Compound & Space group & System & Functional & Result \\
\hline
ScNbTe$_{3}$ & No. 160 & start: r²SCAN & G₀W₀@r2SCAN & hot-electron lifetime at 2 eV (G0W0) 4.0 fs; hot-electron inelastic mean free path at 2 eV calculated with G0W0 0.8 nm; G0W0 hole lifetime at 2 eV 6.7 fs; G0W0 hole inelastic mean free path at 2 eV 2.6 nm; hot-electron inelastic mean free path at 5 eV calculated with G0W0 1.0 nm \\
Ti$_{4}$FeSb$_{2}$ & No. 140 & - & r²SCAN & ratio of the second-largest to the largest principal plasma energy 0.42; planar-surface α$_{s}$ 46 %; visible light transmittance of a film 10 nm thick 21 %; −Re(ε)/Im(ε) at a wavelength of 555 nm 0.00; power reflection coefficient at 555 nm 53 %; polarised reflectance contrast ΔR at 555 nm 5 points \\